Calculated properties

At the r2SCAN+U level, Mo3CsO8 (space group P-3m1, trigonal) shows an E_form of -2.1 eV/atom.

According to DFT-r2SCAN, Tl3TiAs3O12 (space group P213, cubic) has an E_form of -1.5 eV/atom.

At the r2SCAN+rVV10 level, PbMg2As2 (space group P63/mmc, hexagonal) shows an E_form of -0.5 eV/atom.

At the DFT-r2SCAN level, HgTa2C (space group P63/mmc, hexagonal) shows an E_form of -0.4 eV/atom.

According to r2SCAN+rVV10, V2CoNa2KO8 (space group P-3, trigonal) has an E_form of -2.3 eV/atom.

At the DFT-PBEsol level, Ti18Sc17N36 (space group I-4m2, tetragonal) shows an E_form of -1.9 eV/atom.

According to r2SCAN+U, Ni2K3SbO6 (space group C2/m, monoclinic) has an E_form of -1.6 eV/atom.

According to r2SCAN+U, AuFeO2 (space group P42/mcm, tetragonal) has an E_form of -0.9 eV/atom.

According to r2SCAN+U, CuY3O6 (space group P-1, triclinic) has an E_form of -3.1 eV/atom.

According to DFT-r2SCAN, Os4Ni2Sc3 (space group Cmcm, orthorhombic) has an E_form of -0.4 eV/atom.

At the HSE06+D3 level, Sb2TeS5 (space group Cmcm, orthorhombic) shows an E_form of 0.0 eV/atom.

At the DFT-r2SCAN level, ThMgAsN (space group R-3m) shows an E_form of -1.4 eV/atom.

At the r2SCAN+U level, Cu12K14O13 (space group Pm-3m, cubic) shows an E_form of -1.1 eV/atom.

According to r2SCAN+rVV10, GaInCuPSe2 (space group Imm2, orthorhombic) has an E_form of -0.5 eV/atom.

At the DFT-r2SCAN level, InZnNi2 (space group Fm-3m, cubic) shows an E_form of -0.1 eV/atom.

According to r2SCAN+rVV10, BaC2 (space group C2/m, monoclinic) has an E_form of -0.1 eV/atom. Measurements on BaC2 (I4/mmm) find a formation enthalpy of -17.7 kcal/mol (298 K).